First-principles data

At the PBE level, monoclinic SnSi3O8 [C2] shows an electron effective mass of 0.80 m0.
According to rev-vdW-DF2, SnZnSe2 [P-6m2] has an electron effective mass of 0.49 m0.
According to PBE, rhombohedral GaAl3PAs3 [R3m] (+1% biaxial strain in the (0001) plane) has an electron effective mass of 0.09 m0.
At the PBE level, cubic stannic oxide [Pa-3] (+2% biaxial strain in the (111) plane) shows an electron effective mass of 0.09 m0. Experiment gives unstrained SnO2 (P42/mnm) an electron mass of 0.3 m_e (density-of-states).
At the SCAN level, trigonal Mg2ZnO3 [P-3m1] (-1% biaxial strain in the (11-20) plane) shows an electron effective mass of 0.34 m0.
At the SCAN level, rhombohedral TiGeO4 [R-3m] (on the lattice of SnGeO4) shows an electron effective mass of 1.98 m0.
At the PBE+D3(BJ) level, CaCO3 [Pnma] (+1% biaxial strain in the (010) plane) shows an electron effective mass of 1.40 m0.
According to r2SCAN, orthorhombic GaB2As3 [Imm2] (+1% biaxial strain in the (001) plane) has an electron effective mass of 0.28 m0.
According to PBE, monoclinic MgZnW2O8 [P2] (-1% biaxial strain in the (001) plane) has an electron effective mass of 1.90 m0.
At the revPBE level, orthorhombic Sr2HfTiO6 [Pmm2] shows an electron effective mass of 1.53 m0.
According to PBE, rhombohedral GaAlO3 [R32] has an electron effective mass of 0.30 m0.
At the r2SCAN level, hexagonal LaH2F [P6/mmm] shows an electron effective mass of 1.63 m0.
According to PBEsol, monoclinic HfGe2SiO8 [C2] has an electron effective mass of 0.58 m0.
According to PBEsol, HfZr3O8 [I-42m] has an electron effective mass of 0.79 m0.
At the PBE level, yavapaiite-type BaGeP2O8 (-3% uniaxial strain along [100]) shows an electron effective mass of 0.64 m0.
According to GFN1-xTB (tight binding), B2PN [P-4m2] has an electron effective mass of 0.62 m0.
At the PBEsol level, tetragonal Ge5SiN8 [I-4] shows an electron effective mass of 0.26 m0.
According to GLLB-SC, a sheet of MoS2 has an electron effective mass of 0.42 m0.
At the PBEsol level, hexagonal InNbC2 [P6_3mc] shows an electron effective mass of 0.48 m0.
According to LDA, triclinic SbAsNb2O8 [P1] has an electron effective mass of 2.00 m0.
At the PW91 level, rhombohedral CdMgO2 [R-3m] shows an electron effective mass of 0.23 m0.
At the PBE level, TiSiO4 [P4122] (remark: doubtful) shows an electron effective mass of 2.44 m0.
According to PBEsol, monoclinic Ga3AlP3As [Cm] (-1.5% biaxial strain in the (010) plane) has an electron effective mass of 0.37 m0.
At the r2SCAN level, monoclinic VNbO5 [Pm] (remark: doubtful) shows an electron effective mass of 1.13 m0.
At the LDA level, monoclinic CdZn3S3Se [Cm] shows an electron effective mass of 0.12 m0.
At the optB88-vdW level, monoclinic Cd3Zn2S3Se2 [Cm] (+2.25% uniaxial strain along [001], other dimensions held) shows an electron effective mass of 0.10 m0.
At the rSCAN level, YGaO3 [P63/mmc] shows an electron effective mass of 0.36 m0.
According to r2SCAN, 14H-silicon carbide (+1.5% biaxial strain in the (10-10) plane) has an electron effective mass of 0.46 m0. When unstrained SiC (α, wurtzite, P63mc) is measured, the electron mass is 0.6 m_e.
According to r2SCAN, tetragonal manganese dioxide (MnO2) [P4_2nm] has an electron effective mass of 1.28 m0.
At the LDA level, MgGeP2 [I-42d] (remark: doubtful) shows an electron effective mass of 0.14 m0.
According to PBEsol+D3(BJ), rhombohedral Ga5Al3P4As4 [R3m] (+2% biaxial strain in the (10-10) plane) has an electron effective mass of 0.09 m0.
According to PBE, orthorhombic WMoO6 [Amm2] (at 4.5 GPa) (remark: doubtful) has an electron effective mass of 0.43 m0.